{"compound": "m-ZrO2", "system": "vacancy on the Zr sublattice, defect charge of -4", "method": "DFT-r2SCAN", "remark": "a lower structure may have been missed; this charge state may not be the stable one", "shortest vacancy–O distance [Å]": 2.17, "vacancy–O distance (2nd nearest O atom) [Å]": 2.20, "distance from the vacancy to the 3rd nearest O atom [Å]": 2.36, "distance of the 4th nearest oxygen atom from the vacant lattice site [Å]": 2.43, "distance from the vacancy to the 5th to 6th nearest O atoms [Å]": 2.46, "distance of the 7th nearest oxygen atom from the vacant lattice site [Å]": 2.49}
{"compound": "beta-Ga2O3", "space_group": "C2/m, No. 12", "system": "vacancy on the Ga sublattice, Ga_oct site, defect charge -3", "method": "DFT-r2SCAN", "remark": "a lower structure may have been missed; this charge state may not be the stable one", "shortest vacancy–O distance [Å]": 1.97, "vacancy–O distance (2nd nearest O atom) [Å]": 2.21, "distance from the vacancy site to the 3rd–4th closest O atoms [Å]": 2.28, "distance from the vacancy to the 5th to 6th nearest O atoms [Å]": 2.31}